Calculated properties

1. Cl solute atom at the [1-10]-axis Σ3 symmetric tilt CSL boundary on the (112) plane of bcc Mo, one solute per 0.73 nm² of GB, occupying the Mo site that is most compressed: r²SCAN (remark: this method missed its lab check) segregation energy from a substitutional site in bulk Mo (negative if bound) -0.25 eV